First-principles data

Crystal & Symmetry & Method & E$_f$ [eV per atom] \\
\hline
MgCoTi2O6 & R3 & HSE06 & -2.82 \\
erbium rhodium silicide (Er$_2$RhSi$_3$) & Fddd & r2SCAN & -0.98 \\
barium cadmium oxide (Ba$_3$Cd$_4$O$_7$) & C2/m & r2SCAN & -1.94 \\
Sr5NiPt2Zn2 & Cmcm & r2SCAN & -0.48 \\